crystal; symmetry; case; theory; remark; result
BaCa2Mg; C2/m, No. 12; -; r2SCAN; -; near-Fermi-level density of states (DOS, window half-width ≈ 0.4 eV) 1.053 states/eV per atom
Ta8Cr15Mo; R-3m, No. 166; -; HISS; -; near-Fermi-level density of states (DOS, window half-width ≈ 0.4 eV) 0.522 states/eV per atom
Mg5Pd2Cu; Pbam, No. 55; Al_Mg (13-fold site), 1 in 20; SG4; -; near-Fermi-level density of states (DOS, window half-width ≈ 0.4 eV) 0.339 states/eV per atom
HfNb2TiO8; C2, No. 5; -; vdW-DF-C09; -; "near-Fermi-level density of states (DOS, window half-width ≈ 0.4 eV) 0.549 states/eV per atom; largest on-site spin moment 0.643 μ_B"
Sr4Ag6AlGaSn8; I-42m, No. 121; -; OFR2; doubtful; near-Fermi-level density of states (DOS, window half-width ≈ 0.4 eV) 0.273 states/eV per atom
La2ScPdO6; C2/m, No. 12; S_O (4-fold site), 1 in 18; HSE12; doubtful: the cells may differ in a second way, such as a distortion that only some of them made, so their differences needn't come from the stated change; near-Fermi-level density of states (DOS, window half-width ≈ 0.4 eV) 0.083 states/eV per atom
Ti3MoRh2; P-3m1; -; r2SCAN+SOC; -; near-Fermi-level density of states (DOS, window half-width ≈ 0.4 eV) 0.479 states/eV per atom
WC-type RuB; -; Ni_Ru, 1 in 18; HSEsol; -; near-Fermi-level density of states (DOS, window half-width ≈ 0.4 eV) 0.227 states/eV per atom